Simulation summary

crystal; symmetry; system; theory; remark; distance from the Fe atom to its nearest neighbour, Te (charge +2) [Å]
trigonal Te; P3121; interstitial Fe; DD-RSH-CAM; this charge state isn't settled; 2.74